Calculations on Ba2NpSbS6 (P4/mmm) with r2SCAN+rVV10 yield a net magnetization of 0.00 μB/atom.

With r2SCAN+U, we obtain for Li2PbMnF6 (R3) a net magnetization of 0.00 μB/atom.

Calculations on monoclinic Na₃Np₂HfS₆ (C2/m) with r2SCAN yield a net magnetization of 0.00 μB/atom.

With r2SCAN, we obtain for monoclinic Am₂O₂(SO₄) (C2/c) a net magnetization of 1.33 μB/atom.

With r2SCAN, we obtain for orthorhombic HfCrB₄ (Pbam) a net magnetization of 0.21 μB/atom.

With r2SCAN, we obtain for orthorhombic RhPt₃ (Pmmm) a net magnetization of 0.52 μB/atom.

With r2SCAN, we obtain for tetragonal NbV₄Ir₅ (P4/mmm) a net magnetization of 0.00 μB/atom.

Calculations on hexagonal Cr₄AlSiC₂ (P6̄m2) with r2SCAN yield a net magnetization of 0.00 μB/atom.

Calculations on mullite-type YbMn₂O₅ with r2SCAN+U yield a net magnetization of 0.00 μB/atom.

Calculations on trigonal CaY (P3̄m1) with r2SCAN yield a net magnetization of 0.34 μB/atom.

With r2SCAN, we obtain for CoInSn (Fddd) a net magnetization of 0.00 μB/atom.

With r2SCAN, we obtain for monoclinic CaAl₃AmO₇ (P2₁) a net magnetization of 0.50 μB/atom.